First-principles data

MgIrAgIn (space group F-43m) by r2SCAN -> N(E) within ~0.4 eV of EF 0.378 states/eV per atom
Fe2Ru9Cu (space group P4/mmm), -0.75% biaxial strain in the (001) plane by r2SCAN (remark: doubtful) -> N(E) within ~0.4 eV of EF 0.999 states/eV per atom, spin polarisation of the electronic states near the Fermi level -4.75 %, highest spin moment of any atom 2.652 Bohr magnetons, total energy per atom referenced to zero strain 2.034 meV per atom, avg. in-plane stress (+ = tension) -2.973 GPa
NbFe2Au8 (space group C2/m) by r2SCAN -> N(E) within ~0.4 eV of EF 0.514 states/eV per atom, spin polarisation of the electronic states near the Fermi level -21.93 %, highest spin moment of any atom 3.282 Bohr magnetons
ZnRhF6 (space group P-3) by r2SCAN -> N(E) within ~0.4 eV of EF 0.399 states/eV per atom, spin polarisation of the electronic states near the Fermi level -70.83 %, highest spin moment of any atom 0.588 Bohr magnetons, energy per atom referenced to the R-3 atomic arrangement 123.6 meV per atom